formula, space group, case, theory, computed band gap Eg [eV]
CaLaTeSe, No. 99, 4 + 4 superlattice, vdW-DF-cx, 0.00